According to r²SCAN, InHfTi2N4 (space group P2/m) has a formation energy per atom of -1.28 eV per atom. According to PET-OMat-S (machine-learned potential), Cu5Fe (space group Cmmm) has a formation energy per atom of 0.12 eV per atom. At the SevenNet-l3i5 (machine-learned potential) level, ScIn3AlN5 (space group Imm2) shows a formation energy per atom of -0.53 eV per atom. According to SevenNet-0 (machine-learned potential), PbHfSe3 (space group Pm-3m) has a formation energy per atom of -0.80 eV per atom. According to MACE-MPA-0 (machine-learned potential), AlGa (space group R-3m) has a formation energy per atom of 0.02 eV per atom. According to HSE06, ordered ScTe0.5S0.5 (space group P4/mmm) has a formation energy per atom of -1.43 eV per atom. At the PBEsol level, ordered ZnSe0.5Te0.5 (space group R3m) (ordered, space group R3m, 38% unlike pairs) shows a formation energy per atom of -0.51 eV per atom. As measured, NiAl (Pm-3m) has a formation enthalpy of -118 kJ/mol. At the r2SCAN-L level, NiAl (space group P213) (remark: doubtful: it includes the strain energy of another functional's geometry) shows a formation energy per atom of -0.63 eV per atom. At the LDA level, Pb2SnS3 (space group Immm) (remark: doubtful: it includes the strain energy of another functional's geometry) shows a formation energy per atom of -0.56 eV per atom. According to PBEsol, CuIn6Sb2 (space group P-62m) (ordered, space group P-62m, 42% unlike pairs) has a formation energy per atom of 0.08 eV per atom. At the MS2 level, BaAgIn6 (space group P4/mmm) (remark: doubtful: it includes the strain energy of another functional's geometry) shows a formation energy per atom of -0.29 eV per atom. At the r²SCAN level, ordered BaN3I0.5Br0.5 (space group Pm) shows a formation energy per atom of -0.93 eV per atom. At the PBEsol level, GaAl2Bi3 (space group P3m1) shows a formation energy per atom of 0.09 eV per atom. At the rev-vdW-DF2 level, FeS6F2 (space group P-1) (moments aligned ferromagnetically) shows a formation energy per atom of -0.61 eV per atom. According to r²SCAN, Ca2CoZn2 (space group Immm) (remark: doubtful: it includes the strain energy of another functional's geometry) has a formation energy per atom of -0.03 eV per atom. According to MACE-MPA-0 (machine-learned potential), TiMnCo4 (space group F-43m) has a formation energy per atom of -0.16 eV per atom. According to HSE06, ordered YAs0.5Sb0.5 (space group P-6m2) (remark: doubtful: it includes the strain energy of another functional's geometry) has a formation energy per atom of -1.53 eV per atom. According to HSE06, Cs2Li2HfS4 (space group C222) has a formation energy per atom of -1.55 eV per atom. At the r²SCAN level, Nb6AgAu3 (space group Amm2) shows a formation energy per atom of -0.13 eV per atom. At the rVV10 level, C6H3I2NSe3 (space group P-1) shows a formation energy per atom of 0.18 eV per atom. At the r²SCAN level, La3FeIn (space group Pm-3m) shows a formation energy per atom of -0.17 eV per atom. At the r²SCAN level, KBa2O6Cl (space group R-3m) shows a formation energy per atom of -1.41 eV per atom. At the rev-vdW-DF2 level, Al2B5N4Sb3 (space group R3m) shows a formation energy per atom of 0.11 eV per atom. Experimentally, PbS (Fm-3m) has a formation enthalpy of -100.4 kJ/mol (298 K). According to PET-MAD-S 1.6 (machine-learned potential), PbS (space group I4/mmm) (remark: doubtful: it includes the strain energy of another functional's geometry) has a formation energy per atom of -0.65 eV per atom.